DFT results

compound, system, method, remark, nuclear quadrupole coupling constant C_Q of ⁷¹Ga [MHz], η (EFG)
amorphous Ga-Zn oxide (Ga:Zn = 5:1), "Ga atom (bonded to 4 O at 1.83 to 1.87 Å) (the lower in coupling of 2 such), defect-free, quenched sample 8", r2SCAN, such values missed their lab check; a learned potential made the glass, -8.6, 0.41